{"formula": "O6Sr2TiZr", "sg": "C2/m", "case": "Rb_Sr defect, 1 out of 6", "xc": "r²SCAN+D3(BJ)", "substitution energy [eV]": 5.17}